First-principles data

Crystal; Space group; System; Functional; Remark; Energy of formation [eV per atom]
TaW2Mo; Pmmm; -; PET-MAD-S 1.6 (machine-learned potential); -; -0.09
HfTaAlC; P-3m1; P-3m1-ordered, unlike-pair fraction 17%; PET-OMAD-S (machine-learned potential); -; -0.65
AlTaO4; P2/c; -; PBE; doubtful: it includes the strain energy of another functional's geometry; -2.97
MgSnO2; P3m1; -; PBEsol; -; -1.80
SnC8Si; P1; P1 order with 60% unlike pairs; PBE; doubtful: it includes the strain energy of another functional's geometry; 0.84
SnGe3S2Se2; Imm2; -; optB88-vdW; -; -0.39
GeZn2O3; P6_3mc; -; PBEsol; -; -1.18
In3Ga4Sb7; R3m; -; TPSS; doubtful: it includes the strain energy of another functional's geometry; -0.07